PBEsol + spin-orbit coupling + Landauer transport run on Sn at the Σ5 symmetric tilt GB in bcc W with boundary plane (310) and tilt axis [001], replacing W, 1.26 solute atoms per nm² (remark: the same calculation in r2SCAN missed its lab check on pure metals' clean boundaries; may not be converged) finished: ΔRA relative to the clean boundary = 0.22 fΩ m², ASR (area-specific resistance) = 1.46 fΩ m², 1 − T̄ (T̄ = mean electron transmission probability) = 54.0 %, specific Landauer conductance (per unit area) = 0.3706 ×10¹⁵ S/m²
r2SCAN + Landauer transport run on cobalt at a Σ5 (001) twist grain boundary in face-centered cubic iridium, replacing Ir, 2.71 solute atoms per nm² (remark: this method missed its lab check on pure metals' clean boundaries; the functionals differ widely on the added resistance; what a magnetic solute adds depends strongly on the functional; the functionals differ on the solute's moment; may not be converged) finished: ΔRA relative to the clean boundary = 0.104 fΩ m², ASR (area-specific resistance) = 0.708 fΩ m², 1 − T̄ (T̄ = mean electron transmission probability) = 58.9 %, specific Landauer conductance (per unit area) = 0.8324 ×10¹⁵ S/m²
r2SCAN + Landauer transport run on Zn at the Σ11 [11̄0] symmetric tilt grain boundary with (113) boundary plane in fcc Al, replacing Al, 1.08 solute atoms per nm² (remark: this method missed its lab check on pure metals' clean boundaries; may not be converged) finished: ΔRA relative to the clean boundary = 0.009 fΩ m², ASR (area-specific resistance) = 0.356 fΩ m², 1 − T̄ (T̄ = mean electron transmission probability) = 33.8 %, specific Landauer conductance (per unit area) = 0.9500 ×10¹⁵ S/m²
PBEsol + Landauer transport run on N-decorated Σ7(321)/[1̄11] STGB in fcc-Cu, interstitial solute, N/A = 4.18 nm⁻² (remark: the same calculation in r2SCAN missed its lab check on pure metals' clean boundaries; may not be converged) finished: ΔRA relative to the clean boundary = 0.689 fΩ m², ASR (area-specific resistance) = 0.844 fΩ m², 1 − T̄ (T̄ = mean electron transmission probability) = 49.1 %, specific Landauer conductance (per unit area) = 0.5823 ×10¹⁵ S/m²